Computed values

Q: What does r2SCAN give for the N-F pair (N_O–F_i) in α-quartz SiO2 (spin state with total moment 1 μB for defect charge -1 and 0 μB for defect charge -2) (remark: it has rearranged away from the named sites; the pair isn't bound at some charges; such values missed their lab check)?
A: The energy released on relaxing charge state -1 from the equilibrium geometry of charge state -2 to its own is 1.57 eV and the energy released on relaxing charge state -2 from the equilibrium geometry of charge state -1 to its own is 2.38 eV.